Simulation summary

B-niobia, Mo interstitial (Mo_{i}), in the growth that favours it most, with chemical potentials relative to the elements of 0 eV for Mo by r2SCAN with HSE06 band edges (remark: a lower state may be missing; an unsure finite-size correction; not checked against measurements) => formation energy (charge +6, Fermi level at VBM) -16.32 eV, formation energy (charge +4, Fermi level at VBM) -11.24 eV, energy of defect formation with the Fermi level at the gap centre -4.14 eV